Crystal, Symmetry, Case, Method, Average volume per atom [Å³ per atom]
RhCu, Pmma, uniaxial strain ε = -1.2% along [010], DFT-PBE, 13.2